With r2SCAN+rVV10 with HSE06 band edges, we obtain for the sodium bromide (100) (Fm-3m)/PrSF(001) (P4/nmm) heterointerface (remark: 4f levels left out) a valence-band edge of the film above that of the substrate of -1.38 eV and a conduction-band edge of the film above that of the substrate of 1.89 eV.
Calculations on LiC6 in P6/mmm with DFT (r2SCAN) yield a net magnetic moment μ of 0.00 μB per atom.